Simulation summary

RPBE predicts that +2% strained Ir/Rh/Pt(111) has a centre of gravity of the d band of -1.89 eV, an E_exch with layer 2 (minimum) of -0.10 eV and an OH adsorption energy relative to the scaling line of 0.18 eV.
r2SCAN meta-GGA predicts that monoclinic Rh7Ac3Li2 (Cm) (remark: the magnetic order is undecided) has a maximum local moment m_max of 0.31 Bohr magnetons, a magnetization of 0.06 T, a magnitude of the spin polarization at the Fermi level of 18 % and a lowest energy among non-FM spin configurations, referenced to FM of 1 meV per magnetic atom.
DFT (PBE) gives tetragonal AuK2 (I4/mcm) a formation enthalpy of -0.2 eV atom⁻¹.
DFT (PBE) gives orthorhombic Ga2ScCa (Pmmn) a density of 4.07 g cm⁻³, a decomposition energy (negative if stable) of 36 meV atom⁻¹, a cohesive energy per atom of 3.32 eV atom⁻¹ and an electronic density of states at the Fermi level N(EF) of 0.75 per eV per atom.